Calculated properties

SrNi₂SnSb in P4/nmm, tetragonal by r²SCAN -> Fermi-level density of states g(E_F) in the presence of SOC 0.53 per eV per atom
LaAg₄Sn₂ in P4₂/mnm, tetragonal by r²SCAN -> Fermi-level density of states g(E_F) in the presence of SOC 0.44 per eV per atom
Sc3Te2Se2 in C2/m by r2SCAN+rVV10 -> Fermi-level density of states g(E_F) in the presence of SOC 0.33 per eV per atom
Sr₂Mg₄Sn₃Bi in P4̄m2, tetragonal by r²SCAN -> Fermi-level density of states g(E_F) in the presence of SOC 0.11 per eV per atom
InGaSn3 in P21/m by r²SCAN -> Fermi-level density of states g(E_F) in the presence of SOC 0.45 per eV per atom
CeRu4Sb12 in Im-3 by r²SCAN -> Fermi-level density of states g(E_F) in the presence of SOC 0.33 per eV per atom
Na₃PuHf₂Te₆ in C2/m, monoclinic by r2SCAN+rVV10 -> Fermi-level density of states g(E_F) in the presence of SOC 0.40 per eV per atom
Sc₈OsAg₂ in C2/m, monoclinic by r²SCAN -> Fermi-level density of states g(E_F) in the presence of SOC 0.29 per eV per atom
Cu₃TiTe₄ in P4̄3m, cubic by r2SCAN+rVV10 -> Fermi-level density of states g(E_F) in the presence of SOC 0.80 per eV per atom
Ta₃RhPt₂ in P4/mmm, tetragonal by r²SCAN -> Fermi-level density of states g(E_F) in the presence of SOC 0.64 per eV per atom, E_coh (SOC) 6.97 eV atom⁻¹
Ca₂Pt₄Sn₃Sb in P4̄m2, tetragonal by r²SCAN -> Fermi-level density of states g(E_F) in the presence of SOC 0.42 per eV per atom
Ir₂GaB in Cmcm, orthorhombic by r²SCAN -> Fermi-level density of states g(E_F) in the presence of SOC 0.29 per eV per atom
AsTe₃ in R3̄m, rhombohedral by r2SCAN+rVV10 -> Fermi-level density of states g(E_F) in the presence of SOC 0.52 per eV per atom
Rh3Pt12Zn in P4/mmm by r²SCAN -> Fermi-level density of states g(E_F) in the presence of SOC 1.18 per eV per atom, E_coh (SOC) 5.04 eV atom⁻¹
Am6MoO12 in R-3 by r²SCAN -> Fermi-level density of states g(E_F) in the presence of SOC 0.16 per eV per atom
Y₂RuIrGe₂ in Pmc2₁, orthorhombic by r²SCAN -> Fermi-level density of states g(E_F) in the presence of SOC 0.44 per eV per atom